We ran RPBE//rev-vdW-DF2 on the decomposition of surface-bound Zn(C2H5)2F to surface-bound Zn(C2H5)2 and fluorine adatom on W(110) (remark: this method puts whole depositions too far uphill; an adsorbate has partly split) and found that its ΔE of reaction with adsorbates at infinite separation is -0.19 eV.
We ran r²SCAN on substitutional Ga on the Al site neighboring a N self-interstitial in w-aluminum nitride (charge -3, atom: Al with 5 N at 1.85 to 2.06 Å, 2.0 Å from the defect) and found that its Al Bader charge q (ground state) is 2.43 e and its Δq_Bader(Al) relative to the pristine bulk is 0.02 e.
We ran PBEsol on HSE06 geometries on Ti on Si's site next to interstitial C in 4H-SiC in P63mc (4H polytype, charge +1, spin 1/2, on the quasi-cubic site of Si, about Cs symmetry, nucleus: Ti with 6 C at 1.98 to 2.59 Å, part of the defect, 2.31 Å from the atom with the most spin) (remark: transition-metal guests' couplings missed their lab check; this charge is never the stable one; the orbital term is left out, and may be large) and found that its axial component of the ⁴⁷Ti hyperfine tensor, (A∥ − a_iso)/2 is 4.15 MHz.
When an interstitial Ta atom in zinc-blende gallium arsenide (charge +2, spin 3/2, about Td symmetry, nucleus: As with 4 Ga at 2.37 to 2.47 Å, 5.05 Å from the atom with the most spin, mean of 4 alike) is calculated with HSE, the CQ(⁷⁵As) is 60.4 MHz, the EFG asymmetry (Vxx − Vyy)/Vzz is 0.00, the net spin within the atom's Voronoi cell is 0.003 electrons and the site-projected net spin of s character (PAW sphere) is 0.001 electrons.
We ran HSE06-D3(BJ)//r2SCAN+rVV10 on the reaction O-H* + BCl3 + MeNH2 → O-BCl2* + MeNH2·HCl (first ligand exchange) on α-cristobalite SiO2(101) at a hydroxyl coverage of 4.9 nm⁻² (one OH per silanol Si) (1.63 nm² supercell) (remark: not checked against measurements) and found that its energy of co-adsorbing both molecules before reaction, negative if bound is -2.34 eV, its final-state energy with the by-product desorbed, referenced to the isolated reactants is -1.24 eV, its net energy change for adsorption plus surface reaction, starting from separated reactants and excluding product desorption is -2.63 eV and its volatile by-product desorption energy is 1.39 eV.
We ran r²SCAN on an interstitial Zn atom in ordered AlSb0.125As0.875 in F-43m (atomically ordered alloy) (remark: this charge state isn't settled) and found that its QTAIM charge of the Zn atom with the defect in the +2 charge state is 0.57 e and its QTAIM charge of the Zn atom with the defect in the 0 charge state is -0.22 e.
We ran r2SCAN molecular dynamics on the recoil ejection of Cl from the surface of initially bare Al(111), then modified (added Cl: 10.9 per nm²) (kick along the outward normal to the Cl atom, which has 1 Cl-Al bond to the surface and is outermost, 0.83 nm² cell at 0 K, one trajectory after a recoil of 6.867 eV) and found that its out-of-plane kinetic energy of the chlorine atom at 8.89 fs is 5.77 eV, its out-of-plane kinetic energy of the chlorine atom at 19.15 fs is 4.21 eV, its out-of-plane kinetic energy of the chlorine atom at 29.11 fs is 3.11 eV, its out-of-plane kinetic energy of the chlorine atom at 43.26 fs is 2.12 eV, its out-of-plane kinetic energy of the chlorine atom at 60.02 fs is 1.57 eV and its out-of-plane kinetic energy of the chlorine atom at 79.07 fs is 1.26 eV.
We ran r2SCAN+rVV10 on the reaction H2O(g) → OH* + H* (dissociative adsorption) at the two atoms of one dimer (bare As and bare As) on clean β2(2×4)-reconstructed InAs(001) (dimer of the uppermost layer, lateral cell area of 2.96 nm²) and found that its R(O-As) in the transition-state geometry, new bond is 2.05 Å, its R(H-As) in the transition-state geometry, new bond is 1.60 Å, its transition-state interatomic distance of the O–H bond broken in the reaction is 1.58 Å and its lower limit of the transition-state imaginary frequency is 928 1/cm.
We ran HSE on Ti on Hf's site next to interstitial N in monoclinic HfO2 in P21/c (net spin 1 μB at charge +2 and 0 μB at charge +1) and found that its mass-weighted atomic displacement between the relaxed +2 and +1 charge states is 3.39 amu^½ Å and its largest atom displacement on changing charge state, +2/+1 is 0.51 Å.
We ran RPBE on O diffusion along the coincidence interface of Ir(111) with O-terminated α-quartz SiO2(0001) (13:4 lattice match, 13.9° rotation, strains of -0.4% and -0.4% in SiO2) (remark: the same calculation in r2SCAN missed its lab check; an idealized interface; metastable, as the host can rebuild around the defect) and found that its relative energy of interstitial O, referenced to the most stable O state there is 0.19 eV.
When substitutional Mg on the Zn site neighboring substitutional Si on the Zn site in wurtzite zinc oxide (charge +2, Cs symmetry, local vibrational mode: the 7th highest of 9 found about its light atoms, in a phonon gap) is calculated with r²SCAN (remark: further local modes may be missing), the angle between the c axis and the displacement of the defect Mg atom is 87 deg.
When substitutional B on the Ga site neighboring substitutional Li on the Ga site in wurtzite gallium nitride (charge -2, C1 symmetry, local vibrational mode: the 5th highest of 8 found about its light atoms, mainly a stretch of N-B, in a phonon gap) is calculated with r²SCAN (remark: further local modes may be missing), the fractional contribution of the defect's boron atom to the kinetic energy of the mode is 0.33, the fractional contribution to the kinetic energy of the mode from one nitrogen atom located 1.72 Å from the defect boron is 0.28, the fractional contribution to the kinetic energy of the mode from one nitrogen atom located 1.69 Å from the defect boron is 0.09, the fractional contribution to the kinetic energy of the mode from one nitrogen atom located 1.70 Å from the defect boron is 0.07, the fractional contribution to the mode kinetic energy from a N atom in the neighbourhood of the defect is 0.03 and the angle between the c axis and the displacement of the defect B atom is 17 deg.
When one impact of a neutral 15 eV Ar atom on free-standing single-layer graphene (incidence along the surface normal, impact parameters of 1.10 Å and 1.11 Å with respect to two first-layer C atoms, surface temperature 0 K, depth counted downward from the top host atom) is calculated with r2SCAN molecular dynamics (remark: one trajectory, not a mean), the depth of the projectile at t = 86.9 fs is -2.33 Å.
We ran BEEF-vdW on rev-vdW-DF2 geometries on an ordered monolayer of the thiol C8H18S (R-SH → RS* + ½ H2, R = octyl) on unpassivated θ-TaN(0001), Ta-terminated (2-molecule cell, 3.84 molecules/nm²) (remark: not checked against measurements; the uncoated surface has a lower, rebuilt form) and found that its energy of reaction per attached molecule starting from the unfunctionalised substrate and the gas (negative if downhill) is -2.94 eV.
When a Co atom (bonded to 3 C and N, and to 2 Ru of the surface) of intact adsorbed Co(CO)3(NO) on bare Ru(0001) (coverage 0.99 per nm²) is calculated with RPBE ΔSCF on r2SCAN+rVV10 geometries (remark: not checked against measurements; partly dissociated, with a bond stretched by over 18%; less sure for a transition metal in a compound), the Co 2p3/2 CLS after adding the surface's pre-adsorption work function (ref. Co bonded to N and 3 C in Co(CO)3(NO) gas) is -3.50 eV.
When oxygen interstitial close to the amorphous HfO2/amorphous In2O3 interface (2.3 Å from interface 2 in a-In2O3, coordinated by 1 In and 1 O in the +2 charge state and by 3 In in the -2 charge state) is calculated with HSE (remark: one site in one model; this method missed its lab check), the 17O isotropic hyperfine interaction at the main spin-bearing atom, charge state +1 is -46.3 MHz.
When SiMe2Cl2 adsorbed on bare monoclinic ZrO2(-111) (non-dissociative adsorption, θ = 0.75 nm⁻²) is calculated with r2SCAN+rVV10 (remark: at best metastable, as a reacted form is lower in r2SCAN+rVV10), the shortest Cl_ads–Zr_surf bond distance is 2.98 Å and the largest change in Si-Cl bond length on adsorption is 0.028 Å.
When the gas-phase dissociative ionization e⁻ + ZnMe2(OMe2) → ZnMe2 + Me2O⁺ + 2 e⁻ is calculated with CCSD(T)//ωB97X-D3(BJ) (remark: not checked against measurements), the thermochemical threshold Eth(0 K) is 10.25 eV.
When a short-circuited Mo(110)/Hf0.5Zr0.5O2(001)/Mo(110) capacitor with a polar Pca2_1 film (8 cation planes thick, ordered alloy, bcc Mo strained to fit the film, abrupt single-domain model, polarization counted from cubic fluorite, with Al in place of the metal of the electrode's first plane at its top interface, polarized away from the top interface, at the interface that the polarization points away from) is calculated with r2SCAN+rVV10 (remark: not checked against measurements; an electrode reconstructed), the areal number density of film O to electrode Al contacts is 13.9 per nm², the minimum O(film)–Al(electrode) interatomic distance d_min is 1.76 Å, the mean interfacial bond length between film O and electrode Al is 1.88 Å, the areal number density of film Hf to electrode Al contacts is 7.6 per nm², the minimum Hf(film)–Al(electrode) interatomic distance d_min is 2.83 Å and the mean interfacial bond length between film Hf and electrode Al is 3.22 Å.
When an O atom (bonded to C and Hf; O-C 1.43 Å, O-Hf 1.97 Å; one of 2 alike) of intact adsorbed Hf(OtBu)4 on OH-terminated amorphous Al2O3 (7.2 OH nm⁻²) (surface coverage 0.45 nm⁻²) is calculated with r2SCAN on r2SCAN+rVV10 geometries (remark: one small patch, and a learned potential made the glass; the surface is metastable, as it has a lower form; partly dissociated, with a bond stretched by over 18%; a bond of the surface opens), the ground-state QTAIM charge of O is -1.21 e, the atoms-in-molecules (AIM) charge on O with the core vacancy present and its charge counted is -0.71 e, the gain in QTAIM electron population of the adsorbate due to the core hole (exaggerates the charge transfer) is 0.09 and the spread of the O 1s initial-state shifts across like atoms (highest minus lowest) is 0.06 eV.
We ran RPBE//rev-vdW-DF2 on the reaction Al(N(CH3)2)2Cl* → Al(N(CH3)2)Cl* + N(CH3)2* on Al-terminated Ni2Al3(10-11) and found that its intrinsic activation energy of the surface step, from the adsorbed reactant is 0.92 eV and its transition-state energy relative to the gas-phase reactant is -0.98 eV.
When an O vacancy near the interface of SiO2 on polar 4H-SiC surfaces (5.2 Å into the amorphous SiO2 from interface 1, the Si face, (0001), of 4H-SiC against SiO2, total charge 0, reaction: Si-Si + a free H atom → Si• + H-Si, or a bridge of H) is calculated with LC-ωPBE (remark: one path at one site in one model; more than one step, with one saddle converged; not checked against measurements), the reverse activation energy is 2.19 eV.
We ran optB86b-vdW on r2SCAN geometries on Ga_{i} migration in Ti2CN in I4_1/amd (atomically ordered alloy) (remark: not checked against measurements) and found that its activation energy for migration in the [100] direction is 1.44 eV, its barrier to long-range 3D migration is 2.14 eV and its formation energy of the highest transition state for Ga migration, referenced to bulk Ga is 10.01 eV.
We ran LAK on r2SCAN geometries on an O atom (bonded to 1 Ga and 3 Zn; 3.63 Å from the defect) at an O vacancy (charge +2; the missing O was bonded to 2 Ga and 1 Zn; nearest metals Zn at 2.3 Å, Ga at 2.9 Å, Ga at 2.9 Å, Zn at 3.0 Å and Zn at 3.2 Å) in amorphous Ga-Zn mixed oxide with a molar Ga-to-Zn ratio of 1:5 (remark: such values missed their lab check; a learned potential made the glass; includes a lasting rearrangement of the glass) and found that its oxygen-17 quadrupolar coupling C_Q is -2.47 MHz.
We ran rev-vdW-DF2 on NbCl5 adsorbed on the Si-terminated (10-12) face of NbSi2 after preadsorption of 3.3 N(CH3)2 species per nm² (surface cell area 1.53 nm²) (remark: this method missed its lab check on clean surfaces; the layer rearranges into a higher form than its reference, and a lower one may exist; it may split as it lands; the search may have missed a lower arrangement of the layer) and found that its change in adsorption energy relative to the clean surface (positive = weaker binding) is 1.03 eV.
We ran LAK on r2SCAN geometries on a Zn atom (bonded to 4 O; 2.33 Å from the defect) at interstitial H (charge +1; as a hydroxyl; nearest metals Ga at 2.3 Å, Zn at 2.3 Å, Zn at 2.7 Å, Ga at 2.8 Å and In at 3.0 Å) in a-InGaZnO4 at a low density of 5.53 g/cm³ (remark: such values missed their lab check; a learned potential made the glass) and found that its C_Q(⁶⁷Zn) is 16.4 MHz.
We ran r2SCAN+rVV10 on an isolated Zr adatom on O-terminated TiN(111) (a full O monolayer in place of the next N layer) (remark: this method missed its lab check on barriers; an idealized termination) and found that its lowest hopping diffusion barrier is 1.156 eV.
We ran PBEsol on r2SCAN+rVV10 geometries on an unsupported 6-cation-layer slab model of the (111) surface of cubic fluorite CeO2 (Fm-3m) (dopants in the second cation layer: 1 Hf for Ce in a bare 1×2 cell of 102 Å²) (remark: the same calculation in r2SCAN+rVV10 missed its lab check) and found that its segregation energy from the film's middle (negative if favorable) is -0.030 eV per Hf.
When the band of the rock of NH2 bonded to Si (one mode per cell) at the reacting site after the step N-HfCl3* + N2H4 → N-HfCl2(NHNH2)* + HCl (earlier: HfCl4 binds at N-H and loses Cl as HCl) on (0001)-oriented β-Si3N4 with 6.0 NH2 and 6.0 NH surface species per nm² (cell area 1.5 nm²) is calculated with r2SCAN+rVV10 (remark: not checked against measurements; the product may have lower forms; less sure, as it couples to atoms that were held), the per-cell infrared absorption intensity for light polarized normal to the surface is 0.4 km/mol.
When an ordered monolayer of the carboxylic acid C8H8O2 (R-COOH → RCOO* + ½ H2, R = benzyl) on bare Cu(111) (4.55 molecules per nm², 2 per cell) is calculated with r2SCAN+rVV10 on rev-vdW-DF2 geometries (remark: this kind of calculation missed its lab check; such changes were mostly too negative), the work function change upon coating is -0.87 eV.
We ran r2SCAN+rVV10 on a 6-atom Ag cluster on monolayer MoSe2 (lowest heaped or upright form) and found that its shortest intracluster Ag–Ag distance is 2.70 Å, its d_min(Se_surf) is 2.69 Å, its sum of the Bader charges of the cluster atoms is 0.34 e, its sum of the Hirshfeld spin moments of the cluster atoms is 0.0 Bohr magnetons and its cluster–support adhesion energy, E_adh (gas-phase cluster fixed in the adsorbed geometry as reference, positive for binding) is 2.52 eV.
When gaseous GeCl3(OAc) (name: (acetato)trichlorogermane) is calculated with binary-encounter-Bethe (BEB) theory on G0W0 levels//ωB97X-D3(BJ) (remark: this method missed its lab check), the maximum of the total ionization cross section σ_ion(E) for electron collisions is 20.0 Å².